When the reaction SiHCl(g) + H* → SiH2Cl* (insertion in a surface bond) at a surface Si atom that is rebonded to a step on hydrogen-terminated Si(001)-2×1 surface with SB steps in the rebonded configuration (A = 4.73 nm² per surface cell) is calculated with r2SCAN+rVV10, the zero-point energy correction to the adsorption energy before reaction is 0.08 eV.

When the reaction O-SiMe2(NMe2)* + H → O-SiMe2* + HNMe2 (ligand's removal by a hydrogen atom; following O-H* + SiMe2(NMe2)2 → O-SiMe2(NMe2)* + HNMe2; the grafted Si is bonded to one O of the surface) on α-cristobalite SiO2(101) with 4.9 single silanols per nm² (1.63 nm² cell) is calculated with r2SCAN+rVV10, the zero-point energy correction to the adsorption energy before reaction is 0.03 eV and the change in the reaction energy on including ZPE, for separated reactants going to separated products is 0.20 eV.